First-principles data

Within PBE0-D3(BJ)/SMD//B3LYP-D4, the aqueous cleavage of the Si-Ge bond of Si(GeH3)(OH)2-GeH3 (a cluster model of SiGe) by F⁻ (4 further explicit waters, etchant at 1 mol/L, associative path) (remark: this method missed its lab check; the change with temperature is unreliable; ωB97M-V's barriers for Ge and SiGe are far above those from measured etch rates) is found to have a log10 of the pseudo-first-order Eyring rate constant per bond in s⁻¹ at 80 °C and 1 mol/L etchant of 5.9.
acid hydrolysis of the In–P bond in the InP cluster model In(OH)2(H2O)-PH2 by aqueous H3O⁺ (4 extra explicit H2O, [etchant] = 1 M, hydrolysis pathway) was studied in PBE0-D3(BJ)/SMD//B3LYP-D4 (remark: this method missed its lab check; the change with temperature is unreliable; the metal has fewer neighbors than in many solids, so may react far more easily than its film; the metal may hold too few waters; ωB97M-V's barriers on metals are below measured ones), where its log10 of the pseudo-first-order Eyring rate constant per bond in s⁻¹ at 80 °C and 1 mol/L etchant equals 0.4 and its log10 of the pseudo-first-order Eyring rate constant per bond in s⁻¹ at 160 °C and 1 mol/L etchant equals 2.7.